DFT results

ordered Ga0.625Al0.375P (No. 8), V_P× defect (site 5 of 8), supercell of 32 atoms by HSE → calculated largest eigenvalue gap in the neighborhood of the Fermi level 0.708 eV, calculated occupied-unoccupied gap 0.000 eV
MnIr5(010) surface (No. 65), 11.4 Å thick film by HSE → net magnetic moment μ 0.4 μB per atom
Sr2ZnGa3Al4 (No. 115), Hg_Ga defect (4-fold site), on 1 of 12 sublattice sites by HSE → DOS near E_F (about ±0.4 eV) 0.211 states/eV per atom
Ti2Fe3Sb2 (R3m), (11-20) surface, 10.4 Å film by r²SCAN → mean NN distance 2.467 Å, slab thickness between the outermost nuclei 8.773 Å, minimum interatomic distance 2.268 Å